Calculated properties

clinopyroxene CaFeSi₂O₆, opposite spins on successive (001) layers / PBEsol+U / computed band-gap energy 2.33 eV
ZnMoF₆ (space group R3̄, rhombohedral) / DFT-HSE06 / computed band-gap energy 2.29 eV
C₁₂H₁₆CdN₂Se₈ (space group C2/m, monoclinic) / r2SCAN+D3(BJ) / computed band-gap energy 1.06 eV
NaInSe₂ (space group I4̄2d, tetragonal), cell parameters taken from NaInS₂ / SCAN0 / computed band-gap energy 3.59 eV